compound & system & theory & remark & result \\
\hline
a-InGaZnO$_4$ obtained at a quenching rate of 3 K ps⁻¹ & O atom (bonded to 1 In, 1 Ga and 1 Zn at 1.85 to 2.22 Å), pristine, quenched model 5 & DFT (r2SCAN) & such values missed their lab check; a learned potential made the glass & quadrupole coupling C_Q of ¹⁷O 3.71 MHz; field-gradient asymmetry η 0.40 \\
amorphous multicomponent oxide with In, Ga and Zn cations in a mole ratio of 1:2:1 & O atom (bonded to 4 Zn; 2.68 Å from the defect) at interstitial H (charge +1; as a hydroxyl; nearest metals Zn at 2.4 Å, Zn at 2.5 Å, Zn at 2.7 Å, Ga at 3.1 Å and Ga at 3.1 Å) & HSE06 on r²SCAN geometries & such values missed their lab check; a learned potential made the glass & quadrupole coupling C_Q of ¹⁷O 2.64 MHz \\
amorphous multicomponent oxide with In, Ga and Zn cations in a mole ratio of 3:1:1 & O atom (bonded to 3 In and 1 Ga; 2.42 Å from the defect) at an O vacancy (charge +2; the missing O was bonded to 3 In; nearest metals In at 2.1 Å, In at 2.2 Å, In at 2.3 Å, In at 3.2 Å and In at 3.3 Å) & DFT (r2SCAN) & such values missed their lab check; a learned potential made the glass & quadrupole coupling C_Q of ¹⁷O -3.44 MHz; field-gradient asymmetry η 0.70 \\
Ga$_2$O$_3$ (amorphous) & O atom (bonded to 3 Ga; 3.92 Å from the defect) at an O vacancy holding one H (charge +1; as H on metal; the missing O was bonded to 3 Ga; nearest metals Ga at 1.7 Å, Ga at 2.0 Å, Ga at 2.0 Å, Ga at 2.9 Å and Ga at 3.1 Å) & LAK on r²SCAN geometries & such values missed their lab check; a learned potential made the glass & quadrupole coupling C_Q of ¹⁷O 5.77 MHz \\
amorphous multicomponent oxide with In, Ga and Zn cations in a mole ratio of 1:4:1 & O atom (neighbours Zn at 1.94 Å (which has 4 O), In at 2.04 Å (5 O), In at 2.11 Å (6 O); 2.64 Å from the defect) at interstitial H (charge -1; as H on metal; nearest metals Ga at 1.6 Å, Ga at 2.9 Å, Ga at 3.1 Å, In at 3.2 Å and In at 3.2 Å) & HSE06 on r²SCAN geometries & such values missed their lab check; a learned potential made the glass; usually not the lowest form at this charge; includes a lasting rearrangement of the glass & quadrupole coupling C_Q of ¹⁷O 5.52 MHz; field-gradient asymmetry η 0.23 \\
amorphous In-Ga-Zn oxide (In:Ga:Zn = 10:1:1) & O atom (bonded to 4 In; 2.72 Å from the defect) at an O vacancy holding one H (charge +1; as H on metal; the missing O was bonded to 3 In; nearest metals In at 2.1 Å, In at 2.3 Å, In at 2.4 Å, In at 2.9 Å and Zn at 3.2 Å) & HSE06 on r²SCAN geometries & such values missed their lab check; a learned potential made the glass & quadrupole coupling C_Q of ¹⁷O 4.67 MHz \\
a-InGaO (In:Ga = 3:1) & O atom (bonded to 4 In at 2.09 to 2.24 Å), pristine, quenched model 4 & r²SCAN with semicore states & such values missed their lab check; a learned potential made the glass & quadrupole coupling C_Q of ¹⁷O 1.76 MHz \\
amorphous multicomponent oxide with In, Ga and Zn cations in a mole ratio of 4:2:3 & O atom (bonded to 1 In, 2 Ga and 1 Zn; 3.48 Å from the defect) at an O vacancy (charge 0; the missing O was bonded to 3 In; nearest metals In at 1.6 Å, In at 2.0 Å, In at 2.2 Å, Ga at 3.0 Å and Zn at 3.2 Å) & DFT (r2SCAN) & such values missed their lab check; a learned potential made the glass & quadrupole coupling C_Q of ¹⁷O -1.49 MHz; field-gradient asymmetry η 0.87 \\